DFT results

cubic perovskite barium zirconium oxide (-2.25% biaxial strain in the (001) plane, other dimensions held) was studied in GGA-PBE, where its energy relative to the unstrained cell equals 19.87 meV/atom and its mean in-plane stress, positive in tension equals -9.552 GPa. ordered W0.5Mo0.5S0.5Te1.5 (P3m1) (-1% uniaxial strain along [1-100]) was studied in rVV10, where its energy relative to the unstrained cell equals 1.004 meV/atom and its uniaxial stress, positive in tension equals -1.327 GPa.